When MgO₃Zn₂ (space group Cm, No. 8) is calculated with r²SCAN (remark: doubtful: it includes the strain energy of another functional's geometry), the relative energy taking the Cmc21 atomic ordering with 33% unlike-species pairs as zero is -0.942 meV per atom.